| crystal | symmetry | system | method | remark | result |
|---|---|---|---|---|---|
| one V atom on a substrate-free 1H-TaS2 single layer with an isolated S vacancy in the upper atomic plane of S | - | initial adsorption site, atom arriving from below | rev-vdW-DF2 | - | q_Bader(V) 1.01 e; Hirshfeld spin moment of V 0.52 μ_B; M_tot 0.82 μ_B; shortest V-S distance 2.21 angstrom; shortest V-Ta distance 2.80 angstrom |
| monoclinic HfO2 | - | Si at the Hf position, total magnetic moment 1 μB for q = +1 and 0 μB for q = 0 | HSE06 + one-dimensional multiphonon theory | the host also self-traps holes; from an extrapolated curve; near or past the s-wave limit, so it only shows fast capture; such values missed their lab check badly, and real capture can be far faster | σp (direct multiphonon, 300 K, q = 0) 2.3e-15 cm²; σp (direct multiphonon, 150 K, q = 0) 1.9e-15 cm²; σp (direct multiphonon, 450 K, q = 0) 2.5e-15 cm²; hole capture coefficient Cp at room temperature by direct multiphonon capture, initial charge state 0 1.5e-08 cm³/s; apparent activation energy Eσ for hole capture at charge 0, from the cross-section near 300 K 0.01 eV |
| W65P35 in amorphous form | - | structure obtained by quenching the liquid | r2SCAN on PBEsol geometries | a learned potential made the glass | Fermi-level density of states 0.51 states/(eV atom) |
| gas-phase ligand exchange via proton transfer TiF4 + CH3CH(CH3)OH → Ti(CH3CH(CH3)O)F3 + HF | - | - | ωB97X-D3(BJ) | - | length of the reacting Ti–F bond in the first reactant 1.74 angstrom; MBO of the reacting Ti–F bond in reactant 1 0.98; atomic charge of Ti in the first reactant from Hirshfeld population analysis 0.84 e; r(H-O) for the reacting bond of reactant 2 0.96 angstrom; MBO(H–O) for the reacting bond in the second reactant 0.98 |
| gaseous Hf(tBu)Cl3 | - | name: (tert-butyl)trichlorohafnium | ωB97M-V//ωB97X-D3(BJ) | not checked against measurements | IE_v 9.00 eV; adiabatic ionization energy 8.21 eV; EA_vert 0.22 eV; adiabatic electron affinity 0.77 eV; vertical detachment energy (VDE) of the anion 1.78 eV |
| methyl-functionalized amorphous SiO2 (model of SiOCH) with 2.8 Si-CH3/nm² and 1.4 OH/nm² | - | reaction O-H* + AlCl3 → O-AlCl2* + HCl at a full inhibitor layer of (dimethylamino)trimethylsilane (bound by SiMe3(NMe2) + H* → SiC3H9* + C2H7N; 0.7 per nm²), A = 1.45 nm² per cell | optB88-vdW//r2SCAN+rVV10 | not checked against measurements; one patch of a glass that a learned potential made; the slab may have a lower form | ΔEr for non-interacting reactants going to non-interacting products 0.55 eV |
| HI adsorbed on bare anatase TiO2(101) | - | coverage 0.86 per nm², reacted: split into I (on Ti) and H (on O), 1 I-H bond opened | rev-vdW-DF2//r2SCAN+rVV10 | not checked against measurements; other products may be lower | reaction energy for chemisorption from the gas, with reaction at the surface (negative = exothermic) -0.89 eV |
| the reaction CCN* → CN* + C* on Al/Rh-terminated RhAl(110) | - | - | RPBE//rev-vdW-DF2 | not checked against measurements | reaction energy with each species adsorbed separately 0.72 eV |
| gas-phase ion-pair formation e⁻ + HfCl3(OMe) → HfCl3⁻ + OCH3⁺ (rearranged) + e⁻ | - | - | B2GP-PLYP-D3(BJ)//ωB97X-D3(BJ) | not checked against measurements | thermochemical onset at 0 K 11.32 eV |
| F_i in an m-ZrO2(010) stack between TiN(001) electrodes with 5.5 O/nm² in excess | - | m-ZrO2, interface 1, distance to outer electrode plane 10.8 Å, defect density 9.2×10¹³/cm² | LAK | one site in one model | charge state of the defect when the electrode sets the Fermi level -1 e; number of electrons donated to the metal gate by the defect, Bader partitioning -0.36; net atomic charge of F from Bader analysis -0.81 e |
| Ca2 Ge2 Sn1 | P4/mbm | geometry optimized at the r²SCAN level | r2SCAN + Boltzmann transport with a constant mean free path | not checked against measurements | transverse orbital magnetoresistance ratio averaged over three axes for field times mean free path of 100 T nm 1.9 %; transverse orbital magnetoresistance ratio averaged over three axes for field times mean free path of 1000 T nm 43 %; longitudinal orbital magnetoresistance Δρ/ρ at Bℓ = 100 T nm, averaged over three axes 0.64 %; longitudinal orbital magnetoresistance Δρ/ρ at Bℓ = 1000 T nm, averaged over three axes 14 % |
| formation of HCl and SiH(OH)(SiH3)2 from H2O and SiHCl(SiH3)2 in aqueous solution | - | 1 molar in pure water, molecules treated as undissociated, explicit solvent omitted | ωB97M-V/SMD//B3LYP-D4 | checked against only a few measurements | Gibbs free energy change for the reaction at 25 °C 16.6 kJ mol⁻¹; Eel(products) − Eel(reactants) 31.0 kJ mol⁻¹ |
| C1 Tl1 Zr2 | P63/mmc | geometry optimized at the r²SCAN level | HSE06 + Boltzmann transport with a constant relaxation time | the same calculation in r2SCAN missed its lab check on Hall coefficients for a constant mean free path; so anisotropic that a polycrystal's value can lie far from the mean | weak-field ordinary Hall coefficient at 295 K with the magnetic field along the a axis 4.42 ×10⁻¹⁰ m³/C; ordinary Hall coefficient R0 in the low-field limit (T = 295 K, H ∥ c, negative for electrons) 2.96 ×10⁻¹⁰ m³/C; directionally averaged low-field Hall coefficient R0 at T = 295 K 3.93 ×10⁻¹⁰ m³/C |
| amorphous InGaZnO4 | - | Ga atom (bonded to 4 O; 3.19 Å from the defect) at an O vacancy holding one H (charge +1; as H on metal; the missing O was bonded to 1 In, 1 Ga and 1 Zn; nearest metals Ga at 2.0 Å, In at 2.3 Å, Zn at 2.5 Å, Ga at 2.8 Å and Ga at 3.2 Å) | LAK on r2SCAN geometries | such values missed their lab check; a learned potential made the glass | C_Q(⁷¹Ga) -19.6 MHz |
| gas-phase ion-pair formation e⁻ + MgMe(OH) → MgMe⁺ + OH⁻ + e⁻ | - | - | PBE0-D3(BJ)//ωB97X-D3(BJ) | not checked against measurements | thermochemical onset at 0 K 9.60 eV |
| Ta | Im-3m | step running along the [1-11] direction on the (110) facet, unreconstructed monatomic step, vicinal (6 5 -1) surface, terrace width 14.7 Å, Ta atom with coordination number 12 (cutoff 3.41 Å) | DFT-PBEsol | - | displacement u⊥ from the bulk lattice site (normal to the vicinal plane, positive outwards) 0.06 angstrom; mean bond-length relaxation (d − d_bulk)/d_bulk 0.0 %; occupied d-band center relative to the Fermi level -1.64 eV |
| gas-phase dissociative electron attachment e⁻ + GeHMeCl → GeHCl + CH3⁻ | - | - | r2SCAN-D4//ωB97X-D3(BJ) | not checked against measurements | thermochemical onset at 0 K 1.90 eV |
| an isolated pair of neutral Al and S atoms | - | lowest electronic state found, classical scattering by the repulsive part of the potential, by centre-of-mass energy | scalar-relativistic MP2 | not checked against measurements | transport cross section at 100 eV 2.86 Å²; transport cross section at 300 eV 1.51 Å²; transport cross section at 1000 eV 0.696 Å²; transport cross section at 3000 eV 0.280 Å² |
| H-covered Si(001)-2×1 with rebonded SB steps | - | reaction H(g) + H* → H2(g) (abstraction by a radical) at a surface Si atom that is rebonded to a step, A = 4.73 nm² per surface cell | HSE06-D3(BJ)//r2SCAN+rVV10 with a ωB97M-V cluster correction | not checked against measurements | energy change on going from the separated reactants to the separated products -1.05 eV; reaction energy ΔE, separated reactants → adsorbed products (before desorption) -1.07 eV; energy of desorption of the gaseous product 0.03 eV |
| C at the asymmetric 35.4° grain boundary (1 -4 1)/(-11 -4 5) (Σ27) in L12 Al3Sc | - | lowest arrangement found, 1.88 solute atoms per nm² | DFT-PBEsol | not checked against measurements | average segregation energy per solute atom relative to the most stable site in bulk Al3Sc (negative if bound) -0.96 eV |
| initially bare GaAs(110), after adsorbing 4.4 HF per nm² | - | 1.35 nm² cell | r2SCAN+rVV10 | from a provisional projection | initial mean ICOHP of intact As–Ga backbonds, surface As later bonded to 1 added H -5.25 eV; mean ICOHP of the intact As–Ga back bonds after modification, for surface As bonded to 1 added H -5.06 eV |
| CH3C(CH2)NCCH3 on the Al-terminated (001) surface of θ-phase CuAl2 | - | - | r2SCAN+rVV10//rev-vdW-DF2 | the same calculation in rev-vdW-DF2 missed its lab check | E_form (ref. CH4(g), NH3(g), H2(g)) 4.56 eV |
| tetragonal (P42/nmc) HfO2 with Er on 6.25% of the cation sites and compensating vacancies on 1.56% of the O sites | - | stress-free, one quasi-random Hf30Er2O63 cell | r2SCAN+rVV10 | - | volume per cation site 33.06 Å^3 |
| gas-phase reaction AuMe3(SMe2) → AuMe3 + Me2S | - | - | a collision-limit estimate on CCSD(T)//PBE0-D3(BJ) | not checked against measurements | log10(k∞,max/s⁻¹) at 200 °C 6.0; log10(k∞,max/s⁻¹) at 300 °C 8.1; log10(k∞,max/s⁻¹) at 400 °C 9.6 |
| Rh_2 on clean TiC(100) | - | lowest total energy among the structures sampled, no cluster-surface reaction | RPBE | the same calculation in r2SCAN+rVV10 missed its lab check | energy gain per atom on clustering of isolated adatoms (positive if clustering is favorable) 0.36 eV; binding energy of one atom to the rest of the adsorbed cluster, relative to an isolated adatom (positive if bound) 0.72 eV; energy per atom relative to the bulk metal 0.98 eV; per-atom atomization energy of the supported cluster, to free atoms and the bare surface 4.00 eV |
| wurtzite AlN | P63mc | C at the N position, total magnetic moment 2 μB for q = +1 and 1 μB for q = 0 | DD-r2SCAN | - | ΔQ in the one-dimensional configuration coordinate diagram (+1/0) 1.39 amu^½ Å; peak atomic displacement for the +1/0 charge-state pair 0.16 angstrom |
| a-InGaZnO (In:Ga:Zn = 4:2:3) | - | O atom (bonded to 1 In and 2 Zn; 3.23 Å from the defect) at an O vacancy holding one H (charge +1; as H on metal; the missing O was bonded to 2 In and 2 Zn; nearest metals Zn at 1.8 Å, Zn at 1.9 Å, In at 2.0 Å, In at 2.6 Å and In at 3.7 Å) | DFT (r2SCAN) | such values missed their lab check; a learned potential made the glass | oxygen-17 quadrupolar coupling C_Q 5.54 MHz; asymmetry ηQ of the quadrupole coupling tensor 0.39 |
| transformation of Ge(OH)3(NHGe(OH)3) into Ge(OH)3(NH2) and GeF(OH)3 by reaction with HF under aqueous conditions | - | 1 molar in pure water, molecules treated as undissociated, explicit solvent omitted | PBE0-D3(BJ)/SMD//B3LYP-D4 | checked against only a few measurements; the continuum hydrates HF too weakly | Gibbs free energy change for the reaction at 25 °C -40.9 kJ mol⁻¹ |
| SiH3CH2CHCH2* → SiH2CH2CHCH2* + H* on the Si-terminated CoSi2(111) surface | - | - | RPBE//rev-vdW-DF2 | - | Ea,app (from the gas-phase reactant) 1.01 eV |
| H atom elimination from WH2Cl3 upon gas-phase electron capture to leave the WHCl3⁻ anion | - | - | B2GP-PLYP-D3(BJ)//ωB97X-D3(BJ) | not checked against measurements; a structure keeps a stray imaginary mode | thermochemical onset at 0 K 0.38 eV |
| a-InGaZnO (In:Ga:Zn = 1:2:1) | - | O atom (bonded to 2 Ga and 1 Zn; 2.47 Å from the defect) at an O vacancy holding one H (charge -1; as H on metal; the missing O was bonded to 1 In, 2 Ga and 1 Zn; nearest metals Ga at 1.6 Å, In at 1.8 Å, Ga at 2.1 Å, Zn at 2.6 Å and Zn at 3.6 Å) | LAK on r2SCAN geometries | such values missed their lab check; a learned potential made the glass; metals trap two of the electrons, and in HSE06 such forms are almost never as stable as charge +1 | oxygen-17 quadrupolar coupling C_Q 4.72 MHz |
| Bi9 I2 | P21/m | DFT-r2SCAN optimised structure, b0 < a0 < c0 | r2SCAN + Boltzmann transport with a constant relaxation time | this method missed its lab check on Hall coefficients for a constant mean free path; without dispersion, so weakly bound layers or chains may lie too far apart; the mean Hall coefficient's sign depends on the scattering that is assumed; so anisotropic that a polycrystal's value can lie far from the mean | directionally averaged low-field Hall coefficient R0 at T = 295 K -9.37 ×10⁻¹⁰ m³/C |